First-principles data

Q: What does MACE-MPA-0 (machine-learned potential) give for a Fe2Tb2CSi2(0 1 0) slab (space group C2/m) (film 5.8 angstroms in thickness)?
A: The surface energy is 1.87 J/m².

Task: estimate the DFT-HSE06 result for a HgCs2ClBr3(1 0 0) slab (space group Immm) (film 8.2 angstroms in thickness).
Answer: surface energy 0.12 J/m²

Task: estimate the PET-OMat-S (machine-learned potential) result for a neutral Zr vacancy in ZrPtS3Te (space group P3m1) (24-atom cell, from the pure elements) (remark: doubtful: it includes the strain energy of another functional's geometry).
Answer: defect formation energy 7.03 eV

Task: estimate the vdW-DF-C09 result for ordered AlP0.5Sb0.5 (space group Pmn21).
Answer: volume 24.9 Å³ per atom